Simulation summary

Ca7ZrIrZn (P4/nmm) | r²SCAN, for the best-conducting or the mean polarisation (remark: above a zero of ε1 at 3.13 eV that is too damped to count) | lowest plasmon energy ħω_p (highest-conductivity or averaged polarization): 9.97 eV